First-principles data

Boltzmann equation in r²SCAN, with Ba's mass set to 24 gives Ruddlesden-Popper SnBa$_{2}$O$_{4}$ (temperature: 300, mass of: Ba, mass: 24.0) a share of the lattice thermal conductivity that is tunnelling between modes at 300 K by the Boltzmann equation in r2SCAN, with one element's mass changed of 3.76 %, a share of the heat-carrying phonons' scattering that is by four-phonon collisions at 300 K by the Boltzmann equation in r2SCAN, with one element's mass changed of 8.8 %, a free path beyond which half of the heat is carried at 300 K by the Boltzmann equation in r2SCAN, with one element's mass changed of 32.1 nm, a lattice thermal conductivity along a at 300 K by the Boltzmann equation in r2SCAN, with one element's mass changed of 9.82 W/(m K), a lattice thermal conductivity along b at 300 K by the Boltzmann equation in r2SCAN, with one element's mass changed of 9.82 W/(m K) and a lattice thermal conductivity along c at 300 K by the Boltzmann equation in r2SCAN, with one element's mass changed of 6.41 W/(m K). Boltzmann equation in r²SCAN, with Ba's mass set to 87.6 gives Ta$_{2}$BaO$_{6}$ (Pbam, orthorhombic) (temperature: 300, mass of: Ba, mass: 87.6) a share of the lattice thermal conductivity that is tunnelling between modes at 300 K by the Boltzmann equation in r2SCAN, with one element's mass changed of 9.97 %, a share of the heat-carrying phonons' scattering that is by four-phonon collisions at 300 K by the Boltzmann equation in r2SCAN, with one element's mass changed of 5.5 %, a free path beyond which half of the heat is carried at 300 K by the Boltzmann equation in r2SCAN, with one element's mass changed of 9.6 nm, a lattice thermal conductivity along a at 300 K by the Boltzmann equation in r2SCAN, with one element's mass changed of 3.11 W/(m K), a lattice thermal conductivity along b at 300 K by the Boltzmann equation in r2SCAN, with one element's mass changed of 2.31 W/(m K) and a lattice thermal conductivity along c at 300 K by the Boltzmann equation in r2SCAN, with one element's mass changed of 9.74 W/(m K). Boltzmann equation in r²SCAN, with Al's mass set to 63.5 predicts that chalcopyrite CuAlS2 (I-42d) (temperature: 300, mass of: Al, mass: 63.5) has a share of the lattice thermal conductivity that is tunnelling between modes at 300 K by the Boltzmann equation in r2SCAN, with one element's mass changed of 1.52 %, a share of the heat-carrying phonons' scattering that is by four-phonon collisions at 300 K by the Boltzmann equation in r2SCAN, with one element's mass changed of 14.0 %, a free path beyond which half of the heat is carried at 300 K by the Boltzmann equation in r2SCAN, with one element's mass changed of 202.8 nm, a lattice thermal conductivity along a at 300 K by the Boltzmann equation in r2SCAN, with one element's mass changed of 9.14 W/(m K), a lattice thermal conductivity along b at 300 K by the Boltzmann equation in r2SCAN, with one element's mass changed of 9.14 W/(m K) and a lattice thermal conductivity along c at 300 K by the Boltzmann equation in r2SCAN, with one element's mass changed of 9.49 W/(m K). Boltzmann equation in r²SCAN, with Ge's mass set to 28 gives Mg$_{2}$GeO$_{4}$ (Fd$\bar{3}$m, cubic) (temperature: 300, mass of: Ge, mass: 28.0) a share of the lattice thermal conductivity that is tunnelling between modes at 300 K by the Boltzmann equation in r2SCAN, with one element's mass changed of 2.23 %, a share of the heat-carrying phonons' scattering that is by four-phonon collisions at 300 K by the Boltzmann equation in r2SCAN, with one element's mass changed of 3.6 %, a free path beyond which half of the heat is carried at 300 K by the Boltzmann equation in r2SCAN, with one element's mass changed of 76.8 nm, a lattice thermal conductivity along a at 300 K by the Boltzmann equation in r2SCAN, with one element's mass changed of 42.40 W/(m K), a lattice thermal conductivity along b at 300 K by the Boltzmann equation in r2SCAN, with one element's mass changed of 42.40 W/(m K) and a lattice thermal conductivity along c at 300 K by the Boltzmann equation in r2SCAN, with one element's mass changed of 42.40 W/(m K). Boltzmann equation in r²SCAN, with Al's mass set to 52 predicts that MgAl2S4 (Fd-3m) (temperature: 300, mass of: Al, mass: 52.0) has a share of the lattice thermal conductivity that is tunnelling between modes at 300 K by the Boltzmann equation in r2SCAN, with one element's mass changed of 6.05 %, a share of the heat-carrying phonons' scattering that is by four-phonon collisions at 300 K by the Boltzmann equation in r2SCAN, with one element's mass changed of 4.1 %, a free path beyond which half of the heat is carried at 300 K by the Boltzmann equation in r2SCAN, with one element's mass changed of 77.1 nm, a lattice thermal conductivity along a at 300 K by the Boltzmann equation in r2SCAN, with one element's mass changed of 8.66 W/(m K), a lattice thermal conductivity along b at 300 K by the Boltzmann equation in r2SCAN, with one element's mass changed of 8.66 W/(m K) and a lattice thermal conductivity along c at 300 K by the Boltzmann equation in r2SCAN, with one element's mass changed of 8.66 W/(m K). Boltzmann equation in r²SCAN, with Ca's mass set to 70.8 predicts that Ca$_{3}$Ge$_{2}$O$_{7}$ (Cmc2$_{1}$, orthorhombic) (temperature: 300, grain: 20, mass of: Ca, mass: 70.8) has a share of the lattice thermal conductivity that is tunnelling between modes at 300 K by the Boltzmann equation in r2SCAN, with one element's mass changed of 17.34 %, a share of the heat-carrying phonons' scattering that is by four-phonon collisions at 300 K by the Boltzmann equation in r2SCAN, with one element's mass changed of 8.6 %, a free path beyond which half of the heat is carried at 300 K by the Boltzmann equation in r2SCAN, with one element's mass changed of 35.1 nm, a lattice thermal conductivity along a at 300 K by the Boltzmann equation in r2SCAN, with one element's mass changed of 3.96 W/(m K), a lattice thermal conductivity along b at 300 K by the Boltzmann equation in r2SCAN, with one element's mass changed of 4.28 W/(m K) and a lattice thermal conductivity along c at 300 K by the Boltzmann equation in r2SCAN, with one element's mass changed of 4.42 W/(m K). Boltzmann equation in r²SCAN+rVV10, with Al's mass set to 69.7 predicts that Bi4Al2S9 (P-3c1) (temperature: 300, mass of: Al, mass: 69.7) has a share of the lattice thermal conductivity that is tunnelling between modes at 300 K by the Boltzmann equation in r2SCAN, with one element's mass changed of 33.70 %, a share of the heat-carrying phonons' scattering that is by four-phonon collisions at 300 K by the Boltzmann equation in r2SCAN, with one element's mass changed of 8.8 %, a free path beyond which half of the heat is carried at 300 K by the Boltzmann equation in r2SCAN, with one element's mass changed of 18.1 nm, a lattice thermal conductivity along a at 300 K by the Boltzmann equation in r2SCAN, with one element's mass changed of 1.11 W/(m K), a lattice thermal conductivity along b at 300 K by the Boltzmann equation in r2SCAN, with one element's mass changed of 1.11 W/(m K) and a lattice thermal conductivity along c at 300 K by the Boltzmann equation in r2SCAN, with one element's mass changed of 1.29 W/(m K). Boltzmann equation in r²SCAN, with Cd's mass set to 207 predicts that CdAl4O7 (C2/c) (temperature: 300, mass of: Cd, mass: 207.0) has a share of the lattice thermal conductivity that is tunnelling between modes at 300 K by the Boltzmann equation in r2SCAN, with one element's mass changed of 7.32 %, a share of the heat-carrying phonons' scattering that is by four-phonon collisions at 300 K by the Boltzmann equation in r2SCAN, with one element's mass changed of 5.2 %, a free path beyond which half of the heat is carried at 300 K by the Boltzmann equation in r2SCAN, with one element's mass changed of 59.7 nm, a lattice thermal conductivity along a at 300 K by the Boltzmann equation in r2SCAN, with one element's mass changed of 6.55 W/(m K), a lattice thermal conductivity along b at 300 K by the Boltzmann equation in r2SCAN, with one element's mass changed of 6.77 W/(m K) and a lattice thermal conductivity along c at 300 K by the Boltzmann equation in r2SCAN, with one element's mass changed of 9.31 W/(m K).